Simulation summary

Crystal	Space group	Theory	net magnetic moment μ [μB per atom]
KLiSiF6	P312	r2SCAN meta-GGA	0.00
AgBI4	I222	r2SCAN+rVV10	0.00
Mo2FeNaO8	C2/c	r2SCAN+U	0.00
Co2NbMg	Fm-3m	r2SCAN meta-GGA	0.00
Y2Rh3Ge	R-3m	r2SCAN meta-GGA	0.00
SiC	Pbca	DFT (PBE)	0.00
AgCsI2	I4/mcm	r2SCAN+rVV10	0.00
CoMnO(AsO4)	C2/c	r2SCAN+U	0.00
FeCrAs	P-62m	DFT (PBE)	0.00
Eu3Pt7B2	R-3m	r2SCAN meta-GGA	1.73
SnCu2Br6	Cm	r2SCAN+rVV10	0.00
BeKH3	C2/m	HSE06 hybrid DFT	0.00